DFT results

With PBEsol ΔSCF on r²SCAN+rVV10 geometries, we obtain for a surface Mo atom (bonded to 10 Mo, and to N of the adsorbate; 0.2 Å above the adsorbate-free surface's top heavy atom; one of 4 alike) beside the adsorbed product of the step Ta(NMe2)5 → Ta(NMe2)4* + NMe2* on adsorbate-free Mo(110) (surface coverage 0.89 nm⁻²) (remark: its lab check passed, but had no case like this; the product may have lower forms) a Mo 3d5/2 core-level binding energy relative to EF (calibrated against one experimental peak) of 227.81 eV and a binding energy offset of the molybdenum 3d5/2 photoemission peak from the substrate's own peak of -0.09 eV.
With r²SCAN ΔSCF on r²SCAN+rVV10 geometries, we obtain for a Mo atom (bonded to O and 4 Cl, and to O of the surface) of intact adsorbed MoOCl4 on (0001) surface of α-quartz (SiO2) with 9.7 geminal silanol groups per nm² (surface coverage 0.70 nm⁻²) (remark: its lab check passed, but had no case like this; its calibration, in a metal, may not carry over; less sure, as electrons probably drifted into a level that the hole pulls down; functionals disagree widely; less sure for a transition metal in a compound) a Mo 3d5/2 BE (vs. E_vac of the adsorbate-free surface, one-point calibration to experiment) of 239.28 eV.